{"formula": "MnB4", "sg": "Pnnm", "xc": "TPSS", "remark": "doubtful: it includes the strain energy of another functional's geometry", "formation energy from the elements [eV/atom]": -0.29}
{"formula": "Sc₅Ag₄In", "sg": "P4/mmm", "xc": "PET-OMAD-S (machine-learned potential)", "formation energy from the elements [eV/atom]": -0.34}
{"formula": "Mo₄Cr₅", "sg": "I4/mmm", "xc": "HSE06", "remark": "doubtful: it includes the strain energy of another functional's geometry", "formation energy from the elements [eV/atom]": 0.67}
{"formula": "Hf₆CO₂", "sg": "P3̄1m", "xc": "LAK", "remark": "doubtful: it includes the strain energy of another functional's geometry", "formation energy from the elements [eV/atom]": -1.45}
{"formula": "GaAlSe3", "sg": "Cmc21", "xc": "SCAN", "remark": "doubtful: it includes the strain energy of another functional's geometry", "formation energy from the elements [eV/atom]": -0.71}
{"formula": "Mg2Zn3Se2Te3", "sg": "R3m", "xc": "HSE06", "formation energy from the elements [eV/atom]": -0.89}
{"formula": "Ti₄N₅", "sg": "I4/m", "xc": "r2SCAN", "formation energy from the elements [eV/atom]": -1.73}
{"formula": "Hf₂ZrNiPd₃As₄", "sg": "Cm", "xc": "r2SCAN", "formation energy from the elements [eV/atom]": -0.78}
{"formula": "MgSc2GeO6", "sg": "R3", "xc": "r2SCAN", "formation energy from the elements [eV/atom]": -3.06}
{"formula": "TaMo", "sg": "P4mm", "xc": "r2SCAN", "formation energy from the elements [eV/atom]": -0.16}
{"formula": "ordered Mg₀.₁₂₅Zn₀.₅Cd₀.₃₇₅S₀.₂₅Se₀.₂₅Te₀.₅", "sg": "P1", "xc": "MACE-MPA-0+D3(BJ) (machine-learned potential)", "formation energy from the elements [eV/atom]": -0.59}
{"formula": "Ca2Ta2NiPd11", "sg": "I4/mmm", "xc": "r2SCAN", "formation energy from the elements [eV/atom]": -0.48}
{"formula": "Mg₃Lu₂ScN₃O₃", "sg": "C2/m", "xc": "r2SCAN", "formation energy from the elements [eV/atom]": -2.42}
{"formula": "CoIrCu4In6", "sg": "C2/m", "xc": "r2SCAN", "formation energy from the elements [eV/atom]": 0.07}
{"formula": "BaCo₂N₂", "sg": "I4/mcm", "xc": "HSE06", "remark": "doubtful: it includes the strain energy of another functional's geometry", "formation energy from the elements [eV/atom]": -0.02}
{"formula": "TaNb₂Mo₃", "sg": "P4/mmm", "xc": "PBEsol", "formation energy from the elements [eV/atom]": -0.15}
{"formula": "Rh₂AuIn", "sg": "P4/mmm", "xc": "LAK", "remark": "doubtful: it includes the strain energy of another functional's geometry", "formation energy from the elements [eV/atom]": -0.15}
{"formula": "LaIr₂Ge", "sg": "I4₁/amd", "xc": "rVV10", "remark": "doubtful: it includes the strain energy of another functional's geometry", "formation energy from the elements [eV/atom]": -0.74}
{"formula": "ordered YSc₃Sb₃.₅As₀.₅", "sg": "Imm2", "xc": "PBEsol", "formation energy from the elements [eV/atom]": -1.06}
{"formula": "NbAu₄Ag", "sg": "P4/mmm", "xc": "MACE-MPA-0 (machine-learned potential)", "formation energy from the elements [eV/atom]": -0.09}
{"formula": "Cs₂GeF₂Cl₄", "sg": "I4/mmm", "xc": "r2SCAN", "formation energy from the elements [eV/atom]": -2.09}
{"formula": "SrCoSi", "sg": "P4/nmm", "xc": "HSE06", "remark": "doubtful: it includes the strain energy of another functional's geometry", "formation energy from the elements [eV/atom]": -0.30}
{"formula": "MgCu2SiS2Se2", "sg": "Fmm2", "xc": "PET-OMat-S (machine-learned potential)", "formation energy from the elements [eV/atom]": -0.62}
{"formula": "AgInSe2", "sg": "Pna21", "xc": "HSE06", "formation energy from the elements [eV/atom]": -0.55, "observed": "AgInSe2 (I-42d): formation enthalpy -241.8 kJ/mol"}